Calculated properties

Cs2TiClBr5 (I4mm), (100) surface, 14.9 Å film by HISS+SOC => calculated Eg 3.24 eV
Ba2AgZn3Sn4 (P-4m2), neutral Ba interstitial, 30-atom cell, from the pure elements by r2SCAN+SOC => formation enthalpy 3.41 eV
W2Mo4C5Si (P3m1), Ga substituting for Si, 1 in 4 by r2SCAN+SOC => electronic DOS in a window of about ±0.4 eV centered on the Fermi energy 0.342 states/eV per atom
Y8GaGe3Te4 (R-3m, no. 166), neutral tellurium-on-yttrium antisite (next to 3 Ge and 3 Te), simulation box of 32 atoms by DFT-PBEsol => electronic DOS in a window of about ±0.4 eV centered on the Fermi energy 0.406 states/eV per atom
CaYPS (R3m, no. 160) by hybrid DFT (HSE06) => unit-cell edge length a 4.028 angstrom, c-axis lattice parameter 19.87 angstrom, ρ 3.426 g/cc, avg. NN distance rNN 2.818 angstrom, mean bond length at the P site for 6-fold coordination 2.822 angstrom
TiMo2TaSi4 (Pmm2), W substituting for Mo (next to 2 Mo, 6 Si and 4 Ta), 1 in 8 by hybrid DFT (HSE06) => electronic DOS in a window of about ±0.4 eV centered on the Fermi energy 0.355 states/eV per atom
K2Ag2ZrS4 (C222, no. 21) by DFT-PBEsol => unit-cell edge length a 5.946 angstrom, b-axis length 12.97 angstrom, c-axis lattice parameter 5.931 angstrom, ρ 3.727 g/cc, avg. NN distance rNN 2.662 angstrom, mean bond length at the Ag site for 4-fold coordination 2.546 angstrom
BaLaAgS3 (Cmcm, no. 63), substitutional selenium on the sulfur site (5-fold site), substituted fraction x = 1/18 by DFT-PBEsol => energy of substitution 0.21 eV